Calculated properties

r²SCAN's bands and phonons, by Fröhlich's formula run on LiGaS2 (Pna21) finished: Fröhlich coupling constant α of the more strongly coupled carrier (r2SCAN phonons) = 1.5
r²SCAN+U+rVV10 run on GaCrO3 (R3c) finished: minimum splitting between the top two valence bands near the VBM = 0.05 eV, m_h* along the lightest direction = 1.73 m_0, hole effective mass in the heaviest direction = 4.82 m_0, separation ΔE between the top valence band and the next lower band at the hole band edge = 0.27 eV
r²SCAN+rVV10 run on CsSiPTe (P-1) finished: density = 3.84 g cm⁻³, atomisation energy per atom = 3.48 eV per atom
r²SCAN+U run on Li2MnF4 (I4/mmm) finished: cell volume per atom = 10.7 A^3/atom
r²SCAN+rVV10 run on SiP2OF2 (P1) finished: cell volume per atom = 16.5 A^3/atom
DFT-r2SCAN run on CaSiB5 (P4mm) finished: heat of formation = -0.18 eV per atom
r²SCAN+rVV10 run on Cs4ZnGe3Cl12 (R3m) finished: highest piezoelectric coupling k² for thickness-shear vibration = 43.4 %
DFT-r2SCAN run on Li2BeCl4 (R-3) finished: total magnetic moment per atom = 0.00 Bohr magnetons per atom
DFT-r2SCAN run on AlSeBr (Pmn21) finished: electronic dielectric constant = 4.01
r²SCAN+rVV10 run on LiBa2Bi3 (P4/nmm) finished: total magnetic moment per atom = 0.00 Bohr magnetons per atom
r²SCAN+D4 run on HfSeS (P3m1) finished: CBM effective mass = 0.61 m_0
DFT-r2SCAN run on Ba3GaN3 (P63/m) finished: cell volume per atom = 22.9 A^3/atom
r²SCAN+rVV10, for the best-conducting or the mean polarisation run on Ca2Tl8N (P-3m1), wavelength: 633, thickness: 10 finished: lowest plasmon energy for the most conductive or the average polarisation = 10.31 eV
DFT-r2SCAN run on LuAu2ScO4 (P2/m) finished: cell volume per atom = 14.7 A^3/atom
RPBE against the same structure run on khatyrkite (CuAl2), compare: structure finished: RPBE energy relative to the lower-energy structure reported for its trial = 21 meV/atom
r²SCAN, of the electrons alone, at long wavelengths run on Ba2BiTaO6 (R-3) finished: refr. index = 2.268, optical anisotropy Δn = 0.021